Simulation summary

Task: estimate the DFT (PBE) result for InGaO3 [R3m, #160].
Answer: density 6.229 g/cm³, mean nearest-neighbour distance 1.955 Å, length of lattice vector a 5.476 Å, length of lattice vector c 7.162 Å and avg. NN distance at the Ga site (6 neighbors) 1.994 Å

Q: What does HSE03 give for In3As2Sb [I-4m2]?
A: The calculated bandgap is 0.0 eV.

Task: estimate the MACE-MPA-0 (machine-learned potential) result for Zr5CuPb3 [P63/mcm, #193] (2 GPa).
Answer: mean atomic volume 22 Å³ per atom

Task: estimate the DFT (PBE) result for Pt2Ni3Cu5 [C2/m, #12] (-3% [100] uniaxial strain).
Answer: energy relative to the unstrained structure 7.798 meV/atom and uniaxial tensile stress (negative in compression) -6.475 GPa

Q: What does MACE-MPA-0 (machine-learned potential) give for MgSnN2 [P-6m2, #187]?
A: The mean atomic volume is 13 Å³ per atom.

Task: estimate the DFT (PBE) result for InGaNSb [R3m, #160].
Answer: N(E) within ~0.2 eV of E_F 0.214 states/eV per atom

Task: estimate the DFT (PBE) result for ZrTiSe4 [P-4m2, #115] (remark: doubtful: the gap is so narrow that the bands may be crossed or inverted).
Answer: calculated direct band gap 0.118 eV

Q: What does r2SCAN meta-GGA give for GeSi3O8 [C2/m, #12]?
A: The mean atomic volume is 8 Å³ per atom.

Q: What does RPBE give for Fe2IrPd [P4/mmm, #123] ((001)-plane biaxial strain: +0.8%)?
A: The net spin moment is 0.0 μB/atom.

Task: estimate the rev-vdW-DF2 result for Mo2Se3Te [P3m1, #156].
Answer: directionally averaged hole effective mass (harmonic mean) 1.263 m0

Task: estimate the GFN1-xTB (tight binding) result for W [Im-3m].
Answer: G_VRH 139.9 GPa, isotropic Young's modulus in the Voigt–Reuss–Hill (VRH) scheme 360.5 GPa, elastic stiffness c11 423.9 GPa, elastic stiffness c12 213.6 GPa and elastic stiffness c44 169.4 GPa
Experimentally, W (Im-3m) has a shear modulus of 158 GPa, a Young's modulus of 407 GPa (wire), a C11 of 502 GPa (single crystal, 298 K), a C12 of 198 GPa (cubic, single crystal, 293 K) and a C44 of 153 GPa (single crystal).

Q: What does DFT (PBE) give for Fe2RuPd2Ni3 [Pmm2] (-1.5% biaxial strain in the (010) plane)?
A: The mean atomic volume is 13 Å³ per atom.